## Si(CH2CH3)(CH3)3 + Zn(C2H5)2 → Si(CH2CH3)2(CH3)2 + Zn(C2H5)(CH3) (gas-phase ligand exchange)
ωB97X-D3(BJ) results
length of the newly formed Si–C bond in the first product: 1.88 Å
Mayer bond order (MBO) of the newly formed Si–C bond in the first product: 1.07
first product's Hirshfeld charge on silicon: 0.38 e
newly formed Zn–C bond distance in product 2: 1.94 Å
Mayer's bond order for the new zinc-carbon bond in the second-listed product: 1.01
Hirshfeld charge on Zn in the second product: 0.48 e

## the third transition state in the aqueous cleavage of the Si-C bond of SiF3-CF3 (a cluster model of a low-k film, as made or after a plasma) by F⁻, 3 further explicit waters, etchant at 1 mol/L, associative path; at this point: Si-C breaks and H transfer
B3LYP-D4/C-PCM results
Si–C distance to the leaving group: 2.836 Å
unsigned wavenumber of the imaginary mode: 303 cm⁻¹

## product complex of the gas-phase reaction Ru(C2H5)Cp(CO)2 + Si(OH)3(Si(OH)3) → Ru(Si(OH)3)(C2H5)(CO)2 + Si(OH)3(cyclo[CHCHCHCHCH]), singlet; second reactant: a molecular model of an oxygen vacancy, which is an Si-Si bond; surface modeled: silica
ωB97X-D3(BJ) results
separation of the silicon and carbon atoms between which the reaction forms a bond: 1.87 Å
Si–C Mayer BO (bond made in the reaction): 1.00

## gas-phase formation of SiClI2CH3 and CH4 from SiClI(CH3)2 and HI by protonolysis
ωB97X-D3(BJ) results
Si–C bond distance (reacting bond, first reactant): 1.85 Å
Mayer bond order (MBO) of the reactive Si–C bond in the first reactant: 1.17
Hirshfeld partial charge on the Si atom of the first reactant: 0.34 e
length of the reacting H–I bond in the second reactant: 1.61 Å
BO_Mayer(H–I) of the reacting bond in reactant 2: 0.99